First-principles data

Formula; Space group; Case; Method; Remark; Result
neutral aqueous hydrolysis of Ge(OH)–OGeOH (a cluster mimicking GeO) at the Ge–O bond; -; model with 3 extra explicit waters, reacting associatively in pure water; PBE0-D3(BJ)/SMD//B3LYP-D4; this method missed its lab check; "Δ‡G at 25 °C (greatest increase from the reactants or any preceding local minimum) 26.2 kJ mol⁻¹; log10 of the reaction rate per bond in 1/s from the Eyring equation for pure water at 25 °C 8.2"
isolated Si adatom on a 1T-SnS2 monolayer; -; -; r²SCAN+rVV10; may depend on the cell and k-mesh; "shortest adatom–S bond length at the saddle point of the hop with the lowest activation energy 2.26 Å; hTS of the easiest hop (zero at the clean surface's outermost atom) 1.41 Å; net Bader charge at the saddle point of the lowest-energy hopping path 1.12 e; adatom spin moment magnitude (Hirshfeld) at the lowest-barrier hopping saddle point 0.23 μB"
amorphous In-Zn oxide (In:Zn = 1:5); -; "Zn atom (bonded to 4 O; 3.65 Å from the defect) at interstitial H (charge +1; as a hydroxyl; nearest metals Zn at 2.3 Å, Zn at 2.4 Å, In at 2.5 Å, In at 2.7 Å and Zn at 2.9 Å)"; r2SCAN; "not checked against measurements; a learned potential made the glass; without the cell's charged background, about 0.2 eV higher per unit of positive charge; with the core hole its sign may differ"; "Zn 1s binding energy shift in the initial-state approximation, relative to the Zn mean in the pristine film -0.03 eV; Zn 1s binding energy shift in the initial-state approximation, relative to the same atom without the defect 0.00 eV"
hydroxylated monoclinic HfO2(001), with 7.6 bridging OH per nm², then modified (OH replaced by F: 0.9 per nm²); -; recoil ejection of HfF from the surface, 17.99 eV recoil along the outward surface normal applied to HfF as a unit, bridging ligands included, 5 Hf-O and 1 F-Hf surface bonds, Hf 1.75 Å beneath the topmost atom, 1.06 nm² supercell, T = 0 K, single MD trajectory, fragment taken as the kicked atoms with any ligands carried along, less any that detached; r²SCAN molecular dynamics; may be off, as the trajectory didn't conserve energy well; "out-of-plane kinetic energy of the departing fragment at 13.3 fs 15.43 eV; out-of-plane kinetic energy of the departing fragment at 26.8 fs 12.41 eV; out-of-plane kinetic energy of the departing fragment at 41.8 fs 9.86 eV; out-of-plane kinetic energy of the departing fragment at 58.3 fs 7.63 eV; out-of-plane kinetic energy of the departing fragment at 79.3 fs 4.84 eV; out-of-plane kinetic energy of the departing fragment at 104.8 fs 3.19 eV"
gas-phase protolysis Cu(dmap)2 + CH3CH(CH3)OH → Cu(CH3CH(CH3)O)(dmap) + Hdmap; -; Hdmap: 1-dimethylamino-2-propanol, dmap: 1-dimethylamino-2-propoxide; transition-state theory with Eckart tunneling on r²SCAN-D4//ωB97X-D3(BJ); "the same calculation in ωB97M-V missed its lab check on rates; in ωB97M-V at 300 °C it's limited by the products' separation, so only an upper bound; overstated, as the saddle lies below the reactants"; "log10 of the high-pressure-limit rate constant (cm³ molecule⁻¹ s⁻¹) at 100 °C -19.7; log10 of the high-pressure-limit rate constant (cm³ molecule⁻¹ s⁻¹) at 200 °C -17.2; log10 of the high-pressure-limit rate constant (cm³ molecule⁻¹ s⁻¹) at 300 °C -15.8; log10 of the high-pressure-limit rate constant (cm³ molecule⁻¹ s⁻¹) at 400 °C -15.5"
substitutional Al on the Ni site at the coincidence-site interface of Si-terminated NiSi2(111) and Ta-terminated WC-structured TaN(0001); -; 1 solute per 0.88 nm², 7:12 surface unit cell match, twist angle 10.9°, TaN strain -1% and -1%; PBEsol; "not checked against measurements; an idealized interface, with no sites tried inside the TaN"; min E_seg vs. substitutional solute in bulk NiSi2 (E_seg < 0: segregation favored) -1.30 eV
additional Y atom in phosphosilicate glass (PSG) containing one P atom for every eight Si atoms; -; q = +2, EF = Eg/2 above the VBM, average of the lowest-energy sites of all cells; PBEsol on r²SCAN geometries; "not checked against measurements; the glass is a bond-switching model; charge or spin leaves the guest in some cells; an electronic state is unsure"; "incorporation energy with respect to bulk Y -0.77 eV; dissolution energy with respect to a free Y atom -5.39 eV"
Si2H6(ads) on NbSi2(10-12) (Si-term., 7.8 CH3O/nm² preadsorbed); -; lateral cell area: 1.53 nm²; rev-vdW-DF2; "the surface itself rearranges; an adsorbed state may be short-lived; it may split as it lands"; "q_Bader(ads) 0.01 e; change in work function due to adsorption 0.05 eV; highest harmonic vibrational frequency of the adsorbate 2166 cm^-1"
bare α-Al2O3(1-102) slab; -; ordered monolayer of the amine C10H6F17N (R-NH2 → RNH2*, R = 1H,1H,2H,2H-perfluorodecyl), surface density 2.74 molecules per nm², 2 in each cell; r²SCAN+rVV10 on rev-vdW-DF2 geometries; "this kind of calculation missed its lab check; such changes were mostly too negative"; WF shift vs. uncoated substrate (flat-band vacuum-level step) -1.40 eV
Sb-doped α-Ga2O3 (R-3c) with 6.25% of the Ga sites substituted (2.6×10²¹ cm⁻³); -; periodically doped with neutral impurities, r2SCAN cell parameters from before doping, excluding SOC; r2SCAN; not checked against measurements; "theoretical mean energy of the Sb s in-gap level relative to the valence band maximum 2.68 eV; theoretical Sb s gap-state band bottom, measured from the valence-band maximum 2.31 eV; theoretical E_top − E_VBM of the Sb s in-gap band 2.75 eV; degree of filling of the Sb s level within the gap 100 %; Sb share of the in-gap Sb s level 35 %"
reactant complex of the gas-phase oxidative addition MoCp2 + GeH4 → MoH(GeH3)Cp2; -; triplet spin state; PBE0-D3(BJ)//ωB97X-D3(BJ); not checked against measurements; enthalpy minus the summed enthalpies of the isolated reactants, all at 298 K -11.1 kJ mol⁻¹
Ge(100)-(2×1), with one OH and one H on each dimer, and every OH on the same side of the row; -; "surface Ge atom (bonded to 2 O and 3 Ge; 1.6 Å below the adsorbate-free surface's top heavy atom) beside reacted InMe3 (split into C2H6In (on O) and CH3 (on Ge)), coverage 0.78 per nm²"; HSE06 ΔSCF on r²SCAN+rVV10 geometries; "its lab check passed, but had no case like this; a 3p hole stands in for the 3d one; other products may be lower"; "Ge 3d5/2 BE (vs. E_vac of the adsorbate-free surface, one-point calibration to experiment) 34.76 eV; germanium 3d5/2 core-electron binding energy shift (ΔCEBE) from the same level in the substrate 0.80 eV"
zinc blende indium arsenide; F-43m; Br at the As position, defect charge +2, carrier-phonon scattering not included; PBEsol (partly with r²SCAN force constants) + T-matrix and Boltzmann transport; "the same calculation in r2SCAN missed its lab check on dopants that give free carriers; the defect's scattering is probably a little low; the host's gap nearly or wholly closes in this functional"; "300 K lattice thermal conductivity at a defect density of 1E17 cm-3 20.8 W m-1 K-1; κ_lat(300 K) at a defect concentration of 1×10¹⁸ cm⁻³ 20.5 W m-1 K-1; κ_lat(300 K) at a defect concentration of 1×10¹⁹ cm⁻³ 18.6 W m-1 K-1; κ_latt(300 K) at a defect concentration of 1×10²⁰ cm⁻³ 11.9 W m-1 K-1; phonon heat conductivity for 1 × 10²¹ defects per cubic centimeter at room temperature 5.13 W m-1 K-1"
one Ti atom on free-standing intact monolayer h-BN under 6% biaxial tension; -; -; HSE06+rVV10 on r²SCAN+rVV10 geometries; the same calculation in r2SCAN+rVV10 missed its lab check; "E_bind at the most favourable binding site, free-atom reference, positive when bound 1.01 eV; saddle-point energy for permeation relative to the free atom 2.06 eV"
low-cristobalite SiO2(101) (single-silanol coverage: 4.9 nm⁻²); -; gain peak (mostly the O-H stretch of weakly hydrogen-bonded OH bonded to Si) in the infrared difference spectrum (after less before, reacting groups only, field normal to the surface, 20 cm-1 line width) of the step Al-O-H* + HfCl4 → Al-O-HfCl3* + HCl (earlier: AlMe3 monomer binds at O-H and loses Me as CH4, then H2O replaces the grafted group's Me with OH, releasing CH4 (twice)), A_cell = 1.6 nm²; r²SCAN+rVV10; "such values missed their lab check in r2SCAN+rVV10; the product may have lower forms"; harmonic wavenumber 3760 cm^-1
InP (F-43m) with Ti on 3.12% of the In sites (6.1×10²⁰ cm⁻³); -; periodic array of neutral dopants, at the undoped r2SCAN+rVV10 lattice, site symmetry -42m, no spin-orbit coupling; r2SCAN; "not checked against measurements; another form is close in energy, and other methods may prefer it; one dopant per cell can't show mixed charge states"; number of itinerant carriers in the host bands per dopant 0.00
amorphous In-Ga-Zn-O (In:Ga:Zn = 5:1:3); -; "O atom (bonded to 1 In, 1 Ga and 2 Zn; 3.62 Å from the defect) at interstitial H (charge +1; as a hydroxyl; nearest metals Zn at 2.3 Å, Zn at 2.4 Å, Zn at 2.6 Å, In at 2.8 Å and Zn at 3.0 Å)"; r2SCAN; "not checked against measurements; a learned potential made the glass; without the cell's charged background, about 0.2 eV higher per unit of positive charge; with the core hole its sign may differ"; "O 1s binding energy shift in the initial-state approximation, relative to the O mean in the pristine film 0.07 eV; O 1s binding energy shift in the initial-state approximation, relative to the same atom without the defect 0.28 eV"
one Zn atom on a free-standing GaS monolayer missing one S atom from its upper face; -; -; RPBE on r²SCAN+rVV10 geometries; "not checked against measurements; a lower state that displaces an atom of the sheet isn't counted"; through-plane migration barrier across the sheet from the deepest site 0.78 eV
pre-reactive complex of the abstraction HfCl4 + GeH3 → HfCl3 + GeH3Cl in the gas phase; -; doublet spin state; PW6B95-D3(BJ)//ωB97X-D3(BJ); "not checked against measurements; strong spin-orbit coupling is left out"; enthalpy minus the summed enthalpies of the isolated reactants, all at 298 K -24.7 kJ mol⁻¹
amorphous In-Ga-Zn-O (In:Ga:Zn = 1:1:4); -; "Ga atom (bonded to 5 O; to 4 O without the defect; 2.71 Å from the defect) at interstitial H (charge -1; as a hydroxyl; nearest metals Zn at 2.4 Å, Ga at 2.6 Å, Zn at 2.6 Å, Ga at 2.7 Å and Zn at 2.8 Å)"; r2SCAN; "such values missed their lab check; a learned potential made the glass; the structure isn't a minimum in HSE06; it may ionize in a larger cell; metals trap two of the electrons, and in HSE06 such forms are almost never as stable as charge +1; includes a lasting rearrangement of the glass; the sign means little, as η is near 1"; "⁷¹Ga NMR quadrupolar coupling parameter C_Q 19.1 MHz; electric-field-gradient (EFG) asymmetry η 0.99"
clean TiN(100); -; ordered monolayer of the thiol C6HF5S (R-SH → RS* + ½ H2, R = pentafluorophenyl), surface density 3.74 molecules per nm², 2 in each cell; rev-vdW-DF2; not checked against measurements; "monolayer formation energy per molecule from the uncoated substrate and the vapor (negative values favorable) -1.62 eV; area-normalized reaction energy with respect to the uncoated substrate and the vapor (negative values favorable) -6.0 eV/nm²; WF of the uncoated surface 3.19 eV"
PtO(CH2CHCH2) adsorbed on Pt(111); -; -; rev-vdW-DF2; -; "shortest bond from adsorbate Pt to surface Pt 2.58 Å; smallest bond length between C of the adsorbate and Pt of the surface 2.10 Å; smallest bond length between O of the adsorbate and Pt of the surface 2.06 Å; r_max(Pt–C), adsorbate-internal bonds 2.15 Å; length of the longest C-C bond within the adsorbed species 1.49 Å; Pt-O bond length of the adsorbed species 2.17 Å"
initially bare Nb(110), after adsorbing 1.1 F per nm²; -; 0.92 nm² cell; r²SCAN+rVV10; from a provisional projection; "average back-bond ICOHP to Nb before surface modification (bonds that stay intact, surface Nb that receives 1 added F) -2.13 eV; bond-averaged ICOHP for intact back bonds from surface Nb with 1 added F to neighboring Nb, after modification -1.97 eV"
amorphous Ga2O3; -; O atom (bonded to 3 Ga at 1.84 to 1.94 Å) (the highest in coupling of 3 such), defect-free, quenched sample 5; HSE06 on r²SCAN geometries; "such values missed their lab check; a learned potential made the glass"; ¹⁷O quadrupole coupling C_Q (eQV_zz/h) 4.58 MHz